First-principles data

bilayer of PtSSe (Se-Pt-S from the bottom) on PtS2 in AbC BaC stacking, sites lettered from the bottom, anions in capitals, strained to a common lattice
functional: rev-vdW-DF2
remark: not checked against measurements
theoretical band gap: 0.9 eV